Calculated properties

We ran optB88-vdW on the (11-20) surface of SrCa4S5 [R-3m] (6.1 Å film) (remark: doubtful: it includes the strain energy of another functional's geometry) and found that its E_surf is 1.2 J m-2.
When a 2D sheet of r-BN (4 layers) is calculated with r2SCAN+rVV10, the average nearest-neighbor distance is 1.443 Å and the mean interlayer spacing ⟨d⟩ is 3.274 Å.
We ran PBEsol on the (010) facet of Be₃ZnSTeSe₂ [Cm] (11.4 Å film) (remark: doubtful: it includes the strain energy of another functional's geometry) and found that its E_surf is 0.7 J m-2.
When neutral Ti on the Ni site in MgNiTi₂O₆ [R3] (40-atom cell) is calculated with PBEsol, the average outward displacement of the defect's nearest neighbors is -0.069 Å and the largest host-atom relaxation distance is 0.098 Å.
We ran LDA on the (010) facet of Mo₃Al [Immm] (6.6 Å film) and found that its electronic DOS in a window of about ±0.2 eV centered on the Fermi energy is 0.928 states/eV per atom.
We ran PBEsol on Mn2CoPtNi12 [I4/mmm] and found that its formation enthalpy is 0.0 eV/atom.
We ran HSE03 on a 2D sheet of 1T-SnSe₂ [P-3m1] (4 layers) and found that its calculated E_gap is 1.0 eV. In the lab, bulk SnSe2 (P-3m1) shows a band gap of 1.02 eV.
When the (110) facet of YScN₂ [P4/mmm] (7.1 Å film) is calculated with PBE, the electron affinity χ is 3.0 eV.